{"compound": "manganese cobalt germanide (Mn₂CoGe)", "space_group": "Imm2, #44", "system": "neutral Mn vacancy (V_Mn), Wyck. 2b, frac. coords. 0 0.5 0.25, Mn-rich environment", "method": "r2SCAN meta-GGA", "formation energy [eV]": 0.71}
{"compound": "Ba-Au-Sn compound BaAuSn₃", "space_group": "I4mm, #107", "system": "neutral Au vacancy (V_Au), Au-rich", "method": "r2SCAN meta-GGA", "formation energy [eV]": 1.16}
{"compound": "BaSc2Si3O10", "space_group": "P21/m", "system": "neutral Sc vacancy, Sc-rich", "method": "r2SCAN meta-GGA", "formation energy [eV]": 15.04}
{"compound": "iron aluminum carbide (Fe₃AlC)", "space_group": "R3̄m, #166", "system": "neutral C vacancy (V_C), C-rich", "method": "r2SCAN meta-GGA", "formation energy [eV]": 0.81}
{"compound": "Y-Cu-Al compound YCu₄Al₈", "space_group": "I4/mmm, #139", "system": "neutral Cu vacancy (V_Cu), Cu-rich", "method": "r2SCAN meta-GGA", "formation energy [eV]": 1.00}
{"compound": "B₄C", "space_group": "Cm, #8", "system": "neutral C vacancy (V_C), Wyckoff position 2a at (0.57, 0, 0.92), C-rich limit", "method": "r2SCAN meta-GGA", "formation energy [eV]": 2.90}
{"compound": "Mg₂Ir₅GeB₂", "space_group": "P4/mbm, #127", "system": "neutral B vacancy (V_B), B-rich", "method": "r2SCAN meta-GGA", "formation energy [eV]": 1.35}
{"compound": "silver chromium oxide (Ag₂Cr₂O₇)", "space_group": "P1̄, #2", "system": "neutral Ag vacancy (V_Ag), Ag-rich chemical potentials, position 2i, (x, y, z) = (0.25, 0.65, 0.18)", "method": "r2SCAN meta-GGA", "formation energy [eV]": 1.59}
{"compound": "wollastonite (CaSiO₃)", "space_group": "P1̄, #2", "system": "neutral O vacancy (V_O), O-rich chemical potentials, position 2i, (x, y, z) = (0.23, 0.13, 0.52)", "method": "r2SCAN meta-GGA", "formation energy [eV]": 5.88}
{"compound": "GdTa3O9", "space_group": "C2/m", "system": "neutral O vacancy, site 8j at 0.09 0.21 0.57, O-rich", "method": "r2SCAN meta-GGA", "formation energy [eV]": 5.34}
{"compound": "ψ-Au₃In₂", "system": "neutral In vacancy (V_In), In-rich", "method": "r2SCAN meta-GGA", "remark": "ends as Au on In's site beside a vacancy of Au", "formation energy [eV]": 0.62}
{"compound": "calcium vanadium oxide (CaV₂O₄)", "space_group": "P2₁/c, #14", "system": "neutral O vacancy (Vac_O), lattice site 4e, (x, y, z) = (0.25, 0.57, 0.08), at the O-rich chemical potential", "method": "r2SCAN+U", "formation energy [eV]": 5.94}